GaZn2AgSe4 [I-42m, No. 121] was studied in r2SCAN, where its surface energy of the lowest termination of (001) equals 0.413 J/m².
Within r2SCAN+rVV10, Zr2CsI9 [P2/c, No. 13] is found to have a net magnetic moment of 0.0 μB per atom.
V2UO6 [P-31m, No. 162] was studied in r2SCANh, where its density equals 7.06 g/cm³ and its energy above competing phases equals 6 meV/atom.
Sr4CaO5 [R-3m] was studied in an estimate of Ce³⁺'s light (r2SCAN+U ΔSCF and a learned potential's force constants), where its estimated Stokes shift of Ce³⁺ equals 0.48 eV and its estimated width of each of Ce³⁺'s two emission bands at 300 K equals 288 meV.
TaHfC2 [R-3m, No. 166] was studied in r2SCAN, where its density equals 13.55 g/cm³, its energy above competing phases equals 19 meV/atom, its cohesive energy equals 8.30 eV/atom and its states at Fermi level equals 0.20 per eV per atom. In experiments on Ta0.5Hf0.5C (alloy, rock salt, Fm-3m), the density is 13.6 g/cm³ (X-ray diffraction).
Within r2SCAN, Ruddlesden-Popper ZrBa2O4 is found to have a formation energy of -3.4 eV per atom.
An isolated Co solute atom in GaTa3C [Cmcm, No. 63] was studied in r2SCAN, where its heat of solution of Co equals 0.62 eV, its heat of solution of Co at saturation equals 1.31 eV and its change of volume by one atom of Co equals -2.1 Å³.
GaCu2Te3 [Imm2, No. 44] was studied in r2SCAN, where its shear modulus equals 21 GPa and its Young's modulus equals 56 GPa.
The (112) surface of La2Cu2Al [Immm] was studied in r2SCAN+rVV10, where its surface energy equals 1.1 J/m².
Within r2SCAN+rVV10, the LaGeS3 (001) surface [P21/c, No. 14] is found to have a surface energy of 0.6 J/m².
Within r2SCAN, MnZr5Sb2 [I4/mcm, No. 140] is found to have a largest atomic moment of 3.53 μB, a magnetisation of 0.00 T, a size of the spin polarisation at Fermi level of 0.00 % and a lead of parallel spins over the best other order of -39 meV per magnetic atom.
Within r2SCAN, Zn8Cu4Y [I4/mmm, No. 139] is found to have a shear modulus of 41 GPa and a Young's modulus of 109 GPa.
Sn2Te5 [C2/m, No. 12] was studied in HSE06, where its calculated least direct gap equals 0.93 eV and its calculated band gap with spin-orbit coupling equals 0.65 eV.
Within r2SCAN, Ta3LuO9 [P21/m, No. 11] is found to have a bulk modulus of 154 GPa.
Within r2SCAN, Zr3O [P6322, No. 182] is found to have a net magnetic moment of 0.0 μB per atom.
K2AuI [P21/m] was studied in r2SCAN+rVV10, where its shear modulus equals 8 GPa and its Young's modulus equals 22 GPa.
AlSb (aluminum antimonide) [F-43m, No. 216] was studied in r2SCAN, where its energy of the cheapest swap of two unlike atoms equals 2.63 eV.
Within r2SCAN+rVV10, Sn3NaSe4 [I4/mmm, No. 139] is found to have a volume of 25 Å³ per atom.
Within r2SCAN, NbInS2 [P-6m2, No. 187] is found to have a formation energy of -1.0 eV per atom.
The (211) surface of Ag2ZnSnS4 [I-4] was studied in r2SCAN, where its surface energy equals 0.5 J/m².
CuGeAsSe [R3m, No. 160] was studied in r2SCAN+rVV10, where its elongation of the equilibrium shape equals 1, its flatness of the equilibrium shape equals 1.23, its share of the equilibrium shape on its main form of face equals 33 %, its mean surface energy of the equilibrium shape equals 0.656 J/m², its formation energy of a 5 nm particle equals -0.068 eV per atom and its sphericity of the equilibrium shape equals 0.93.
Within r2SCAN+rVV10, the (111) surface of LaIn3I6 [P21/c] is found to have a surface energy of 0.2 J/m².
Within DD-r2SCANH with spin-orbit coupling, HgAg2SiSe2S2 [C2, No. 5] is found to have an excess of the least direct gap over the band gap by DD-r2SCANH of 0.14 eV.
U3Ge [Pm-3m] was studied in r2SCAN, where its formation energy equals -0.2 eV per atom.